First-principles data

Compound; Symmetry; System; Functional; Remark; Result
Zr3SiO8; No. 121; -; r2SCAN, of the electrons alone, at long wavelengths; -; "birefringence 0.069; refractive index 2.149"
Mo3Er2Si4; No. 14; -; DFT (r2SCAN); 4f moments left out; magnetic moment per atom 0.00 μ_B/atom
Ga3Ni4Sc2; No. 64; -; DFT (r2SCAN); -; formation energy from the elements -0.56 eV atom⁻¹
Nb3B2; No. 127; (201)-oriented surface; DFT (r2SCAN); on (201), next to Nb; "r2SCAN activation energy for dissociation of adsorbed H2O 0.18 eV; transition-state (TS) energy for H2O splitting at the r2SCAN level -0.792 eV"